First-principles data

With r2SCAN meta-GGA, we obtain for orthorhombic Sc2GeAs (#63) a quadrupole coupling size (As) of 26.8 MHz and a highest NQR line (As) of 13.4 MHz.
Calculations on tetragonal CoPt6Zn (#123) with r2SCAN meta-GGA yield a quadrupole coupling size (Zn) of 0.975 MHz and a highest NQR line (Zn) of 0.293 MHz.
Calculations on triclinic NaCu2UBr8 (#2) with r2SCAN+U yield a quadrupole coupling size (Cu) of 51.4 MHz and a highest NQR line (Cu) of 26.0 MHz.
With r2SCAN+rVV10, we obtain for rhombohedral ordered Cs0.5Na0.5PbI3 (#146) a quadrupole coupling size (Na) of 0.158 MHz and a highest NQR line (Na) of 0.079 MHz.